Calculated properties

crystal  symmetry  system  functional  remark  result
Co3Mo2Si4  Imm2  +3.6% equibiaxial strain in (001)  DFT (PBEsol)  -  mean atomic volume 14 Å3/atom
SbS  P-3m1  at the lattice parameters of BiS  r2SCAN+D3(BJ)  -  electronic DOS in a window of about ±0.4 eV centered on the Fermi energy 0.114 states/eV per atom
La3Ag3Si2Ge  P-62m  on the lattice of Gd3Ag3Si2Ge  DFT (PBEsol)  -  B0 123 GPa
alpha-CF4  C2/c  pressure: 1.5 GPa  DD-PBE0  -  calculated Eg (direct) 17.32 eV
TlKI2  R-3m  -  N12  -  mean atomic volume 45 Å3/atom
NbZr2Se2Te4  P3m1  -  DFT-LDA  -  electronic DOS in a window of about ±0.2 eV centered on the Fermi energy 0.445 states/eV per atom
SnZnTi6  P4/mmm  -  PET-MAD-S 1.6 (machine-learned potential)  -  C44 55.99 GPa; polycrystalline Poisson's ratio ν (Hill average) 0.344; longitudinal sound speed in the polycrystalline material 4.891 km s⁻¹; polycrystalline transverse sound velocity 2.382 km s⁻¹; θD^el 309.6 K
Pb4SSe3  Cmmm  -  r2SCAN meta-GGA  -  B0 53 GPa
Nb3Ti2Mo2  R-3m  -  r2SCAN meta-GGA  -  mass per unit volume 7.961 g/cm³; mean NN distance 2.656 angstrom; a-axis lattice constant 4.607 angstrom; c-axis length 19.28 angstrom; average nearest-neighbor distance at the 14-coordinate Ti site 2.986 angstrom
Ag5NO4Se  P4/nmm  -  MACE-MPA-0 (machine-learned potential)  -  C44 20.71 GPa; polycrystalline Poisson's ratio ν (Hill average) 0.363; longitudinal sound speed in the polycrystalline material 3.274 km s⁻¹; polycrystalline transverse sound velocity 1.516 km s⁻¹; θD^el 204.2 K
Co2Pt3Mo3  Pmm2  [001]–[100] shear strain: +4.5%  DFT (PBEsol)  -  electronic DOS in a window of about ±0.2 eV centered on the Fermi energy 0.993 states/eV per atom; spin polarization P close to the Fermi level -20.29 %; largest atomic spin magnetic moment 1.399 μB; E_strain 9.959 meV/atom; τ 5.064 GPa
Mo2W3Ta3  Immm  +2.4% [001] uniaxial strain  HSE06 hybrid DFT  -  mean atomic volume 17 Å3/atom
Sn2BiNi4Sb  I4/mmm  -  HISS  doubtful: the k-mesh, or the interpolation on it, may be too coarse  electronic DOS in a window of about ±0.2 eV centered on the Fermi energy 0.448 states/eV per atom
PdNiY2Si  Imm2  -  v2-sregTM  -  electronic DOS in a window of about ±0.2 eV centered on the Fermi energy 0.728 states/eV per atom
ZnCd2MgS4  P-42m  -  HSE06 hybrid DFT  -  E_f -1.0 eV atom⁻¹
AuCrTe4  P2/m  -  r2SCAN meta-GGA  -  calculated VBM–CBM gap 0.0 eV